P42/nmc tetragonal Hf$_{0.5}$Zr$_{0.5}$O$_{2}$, Mg on 6.25% of cation sites, compensating O vacancies on 3.12% of O sites, on a (111) polar-phase template at -2% epitaxial strain, in its own energetically favored orientation, one Hf$_{15}$Zr$_{15}$Mg$_{2}$O$_{62}$ quasirandom configuration; LDA (remark: not checked against measurements; the tetragonal cell is distorted, and is tetragonal only on average); theoretical bandgap (counting any defect levels): 4.0 eV
polar orthorhombic (Pca21) Hf0.5Zr0.5O2 with Y on 6.25% of the cation sites and W on 3.12% of the cation sites, stress-free, one quasi-random Zr15Hf14Y2WO64 cell; HSE06 (remark: not checked against measurements); theoretical bandgap (counting any defect levels): 4.1 eV
wurtzite GaN with Sr on 4.17% of the cation sites and Si on 4.17% of the cation sites, stress-free, one quasi-random Ga44Sr2Si2N48 cell, uniform polarization reversal through the layered hexagonal structure; HSE06 on r²SCAN+rVV10 geometries; theoretical bandgap (at the transition state): 2.6 eV
monolayer In$_{2}$SeTe$_{2}$ in the α-In$_{2}$Se$_{3}$ structure with atomic sequence Se–In–Te–In–Te from bottom to top, relaxed from a polar starting structure with the fourfold-coordinated metal at the bottom and the sixfold-coordinated one on top; HSE06 on r²SCAN+rVV10 geometries (remark: not checked against measurements; another form is lower than the polar one); theoretical bandgap: 0.4 eV
sphalerite-structure Al$_{0.75}$Sc$_{0.25}$N:(Mg,Ti) with 8.33 at.% Mg and 8.33 at.% Ti relative to all cations, 0 GPa, Al$_{28}$Sc$_{12}$Ti$_{4}$Mg$_{4}$N$_{48}$ quasirandom supercell, single configuration; HSE06 on r²SCAN+rVV10 geometries (remark: this method missed its lab check); theoretical bandgap (counting any defect levels): 3.2 eV
ZrO$_{2}$:Ba (6.25 cat%) in the monoclinic P21/c phase with compensating V_O on 3.12% of sites, on a (001) polar-phase template at -2% epitaxial strain, in its own energetically favored orientation, one Zr$_{30}$Ba$_{2}$O$_{62}$ quasirandom configuration; HSE06 on r²SCAN+rVV10 geometries (remark: not checked against measurements); theoretical bandgap (counting any defect levels): 5.3 eV
TiO$_{2}$:P (anatase, 4 P in place of Ti plus 1 vacant Ti site per 16 f.u.), energetically preferred among sampled configurations, mechanically free, P1 structure; HSE06 on r²SCAN+rVV10 geometries (remark: not checked against measurements); theoretical bandgap: 4.1 eV
planar-constrained hexagonal h-BeO with 25% of the cations replaced by Zn, 0 GPa, Be$_{36}$Zn$_{12}$O$_{48}$ quasirandom supercell, single configuration; HSE06 on r²SCAN+rVV10 geometries (remark: this method missed its lab check); theoretical bandgap (counting any defect levels): 5.3 eV
non-polar orthorhombic (Pbcn) HfO2 with Y on 12.5% of the cation sites and Mo on 6.25% of the cation sites, stress-free, one quasi-random Hf26Y4Mo2O64 cell; HSE06 on r²SCAN+rVV10 geometries (remark: not checked against measurements); theoretical bandgap (counting any defect levels): 3.5 eV
sphalerite-structure GaN:(Be,Si) with 8.33 at.% Be and 8.33 at.% Si relative to all cations, 0 GPa, Ga$_{40}$Be$_{4}$Si$_{4}$N$_{48}$ quasirandom supercell, single configuration; r²SCAN (remark: the same calculation in HSE06 missed its lab check); theoretical bandgap (counting any defect levels): 2.5 eV
layered hexagonal (held flat) AlN with Ti on 2.08% of the cation sites and C on 2.08% of the anion sites, stress-free, one quasi-random Al47TiCN47 cell; HSE06 on r²SCAN+rVV10 geometries (remark: this method missed its lab check); theoretical bandgap (counting any defect levels): 3.7 eV
tetragonal HfO$_{2}$:La,V (P42/nmc, 6.25% La and 6.25% V relative to all cations), 0 GPa, Hf$_{28}$La$_{2}$V$_{2}$O$_{64}$ quasirandom supercell, single configuration; r²SCAN+rVV10 (remark: not checked against measurements; the tetragonal cell is distorted, and is tetragonal only on average); theoretical bandgap (counting any defect levels): 2.6 eV